{"formula": "SiOCN (amorphous, 11 at% H, model formula Si40O40N18C10H14)", "case": "reaction Si-N + HCl → Si-Cl + H-N of one molecule with one Si-N bond, one site selected as typical, initial bond length 1.72 Å, attacked Si linked to 2 O and 2 N, leaving-group N to 3 Si at 122° and 127° to the bond being broken", "xc": "PBE0-D3(BJ) on r²SCAN+rVV10 geometries", "remark": "the same calculation in r2SCAN+rVV10 missed its lab check on reaction energies; the glass is a bond-switching model; the attacked bond doesn't fully break", "reaction energy ΔE referenced to the isolated molecule and the bare glass, negative if favorable [eV]": 1.24}
{"formula": "amorphous InGaZnO4 (cooled at 3 K/ps)", "case": "O atom (bonded to 1 In, 1 Ga and 1 Zn at 1.84 to 2.13 Å), defect-free, quenched sample 4", "xc": "r²SCAN with semicore states", "remark": "such values missed their lab check; a learned potential made the glass; the sign means little, as η is near 1", "nuclear quadrupole coupling constant C_Q of ¹⁷O [MHz]": -4.37}
{"formula": "CCHCHCHC(ads) → CHCHC(ads) + CHC(ads) on TaSi2(10-12) with Si termination", "xc": "harmonic transition-state theory on optB88-vdW//rev-vdW-DF2", "remark": "the same calculation in rev-vdW-DF2 missed its lab check on barriers; the surface itself rearranges", "log10 of the forward rate constant in s⁻¹ at 200 °C": 4.7, "log10 of the forward rate constant in s⁻¹ at 300 °C": 6.1, "log10 of the forward rate constant in s⁻¹ at 400 °C": 7.2, "log10 of the reverse rate constant in s⁻¹ at 300 °C, per site at unit coverages": -0.5}
{"formula": "the reaction CH3CH2CH* → CH3CH2C* + H* on Si-terminated C49-TiSi2(021) (axes a < c < b)", "xc": "optB88-vdW//rev-vdW-DF2", "remark": "the same calculation in rev-vdW-DF2 missed its lab check", "transition-state energy relative to the adsorbed reactant [eV]": 0.72}